Within PBEsol on HSE06 geometries, a vacancy–silicon defect pair (V_O–Si_Hf) in polar orthorhombic hafnium oxide (space group #29) (charge +1, spin 1/2, on the O site with 4 Hf at a mean 2.18 Å, about C1 symmetry, nucleus: Si with 5 O at 1.74 to 1.86 Å, part of the defect, 3.77 Å from the atom with the most spin) (remark: the electron may be partly the host's own) is found to have a spin-up minus spin-down electron count in the atom's Voronoi cell of 0.001 electrons.